DFT results

[transition-state theory on rev-vdW-DF2//r²SCAN+rVV10] bare TiN(100), reaction GaCl3 → GaCl2* + Cl* at a full inhibitor layer of aniline (bound by aniline → C6H6N* + ½ H2; 4.5 per nm²), less one molecule per cell,, 1.78 nm² cell, gas at 10 Pa (remark: not checked against measurements; from a constrained structure, not a true saddle; no saddle was found; with estimated vibrations): log10 of the net turnover frequency in s⁻¹ at 150 °C, neglecting competing reactions = 4.3, log10 of the net turnover frequency in s⁻¹ at 250 °C, neglecting competing reactions = 4.2, log10 of the net turnover frequency in s⁻¹ at 350 °C, neglecting competing reactions = 4.2
[transition-state theory on ωB97M-V//r²SCAN+rVV10] α-cristobalite SiO₂(101) surface with a single-silanol density of 4.9 nm⁻², reaction Mo(CO)6 → Mo(CO)5* + CO, in-plane cell area 1.63 nm², pressure of the gas 10 Pa (remark: r2SCAN+rVV10 missed its lab check on sticking probabilities): Arrhenius activation energy of the reaction from the adsorbed state at 250 °C = 1.31 eV, log10 k_fwd (k_fwd in s⁻¹, adsorbed reactant) at 250 °C = 0.4, log10 of the backward rate constant (s⁻¹) at 250 °C = 5.3, log10 γ (γ = reaction probability per collision) at 250 °C = -11.8
[transition-state theory on optB88-vdW//r²SCAN+rVV10] hydroxylated monoclinic HfO2(-111), with 2.3 terminal OH and 2.3 bridging OH per nm², tetrakis(dimethylamido)hafnium adsorbed on a full inhibitor layer of aniline (bound by aniline + OH* → C6H6N* + H2O; 4.6 per nm²), 1.31 nm² cell, gas at 10 Pa (remark: not checked against measurements; with estimated vibrations): log10 of the equilibrium fractional coverage by the intact molecule at 250 °C, ignoring reactions = -7.9
[r²SCAN+rVV10] bare Ru(0001), reaction Hf(MeCp)2Me2 → HfC7H10* + C6H7* + CH3* (in which further bonds part too; Hf(MeCp)2Me2 = dimethylbis(methylcyclopentadienyl)hafnium), 1.57 nm² cell (remark: not checked against measurements; other bonds change too): reaction energy with the products still adsorbed and the surface annealed, referenced to the separated reactants = -4.41 eV
[transition-state theory on rev-vdW-DF2//r²SCAN+rVV10] bare Cu(111), reaction MoO2(acac)2 → MoO2(acac)* + acac* (MoO2(acac)2 = bis(acetylacetonato)dioxomolybdenum), 1.48 nm² cell, gas at 10 Pa (remark: this method missed its lab check on sticking probabilities; a higher saddle may lie on the way; crowded by its periodic images; the product can fall back, so it assumes a further step that takes 1 s; the saddle may be that of another motion; with estimated vibrations): log10 of the net turnover frequency in s⁻¹ at 150 °C, neglecting competing reactions = -7.1, log10 of the net turnover frequency in s⁻¹ at 250 °C, neglecting competing reactions = -8.4, log10 of the net turnover frequency in s⁻¹ at 350 °C, neglecting competing reactions = -9.8, log10 of the net turnover frequency in s⁻¹ at 450 °C, neglecting competing reactions = -10.7
[rev-vdW-DF2//r²SCAN+rVV10] clean W(110) surface, reaction Hf(MeCp)2Me2 → C14H19Hf* + H* (by C-H scission; Hf(MeCp)2Me2 = dimethylbis(methylcyclopentadienyl)hafnium) at a full inhibitor layer of butanethiol (bound by BuSH → C4H9S* + ½ H2; 6.1 per nm²), 1.48 nm² supercell (remark: not checked against measurements; from a constrained structure, not a true saddle; the inhibitors move aside, over an unknown barrier): apparent activation energy relative to the separated reactants = 6.93 eV, ETS − EIS, with the adsorbed state as initial state (IS) = 7.36 eV, inhibitor-induced shift in transition-state energy (inhibited minus uninhibited surface, each at its best site) = 8.99 eV
[rev-vdW-DF2//r²SCAN+rVV10] clean NiSi(010) (Pnma setting, b the shortest axis), reaction Hf(NEtMe)4 → C12H31HfN4* + H* (by C-H scission; Hf(NEtMe)4 = tetrakis(ethylmethylamido)hafnium), 2.26 nm² supercell (remark: not checked against measurements; the slab has a lower form): reaction energy to the adsorbed products, relative to the separated reactants = -1.88 eV